tetragonal Au4ScZn3 (P4/mmm) | DFT (r2SCAN) | modulus of rigidity: 26.8 GPa | Young's modulus E: 75.0 GPa | Poisson ratio: 0.40 | calculated density: 12.9 g/cc | bulk modulus −V(∂P/∂V): 124 GPa | AU: 3.9